DFT results

| Formula | Symmetry | Case | Functional | Remark | Result |
|---|---|---|---|---|---|
| Co8Pd | #139 | (100) slab, Co-terminated, with 2 Co beneath | r²SCAN | - | workfunction 4.40 eV |
| Pd3Te2 | #63 | (100) slab, Pd3Te2-terminated, with Pd3Te2 beneath | r²SCAN | - | surface energy 0.58 J/m2 |
| MgZr2Ag | #99 | (101) slab, Zr-terminated, with Zr and Mg beneath | r²SCAN | - | workfunction 3.61 eV |
| Y2Si2O7 | P21/m | Si vacancy, site 2e at 0.15 0.25 0.57 | HSE | - | (+/0) donor level above the valence band 2.34 eV; (+/0) donor level below the conduction band 4.73 eV; (0/2−) transition level above the valence band 3.15 eV; (0/2−) transition level below the conduction band 3.92 eV; (2−/4−) transition level above the valence band 3.92 eV; (2−/4−) transition level below the conduction band 3.15 eV |
| CeFe2Al10 | #63 | (111) slab, Al-terminated, with Al and Al beneath and, on the other side, terminated by 2 Al, with 2 Al and CeAl beneath | r²SCAN | - | average surface energy 1.58 J/m2; mean direction-averaged surface stress (tensile positive) 1.0 N/m |
| zircon-type ZrSiO4 | - | diffusion of interstitial Fe, charge state 0, unpaired electrons: 2 | RPA+ on HSE06's orbitals | this method missed its lab check | migration energy along the [0 0 1] direction 0.42 eV |
| θ-alumina | - | V_O-mediated S_O diffusion, charge state +2 | r²SCAN | - | migration energy along [0 1 0] 2.27 eV; energy at the top of the highest solute-atom jump 1.35 eV; upper bound to the energy barrier for 2D migration in the (1 0 0) plane 3.03 eV; upper bound on the 3D migration barrier 4.14 eV |
| CaAl2Si2-type BaMg2As2 | #164 | - | r2SCAN+rVV10 | - | formation energy relative to the convex hull 0.0 meV atom⁻¹; E_coh per atom 3.55 eV/atom; calculated density 4.17 g/cm3 |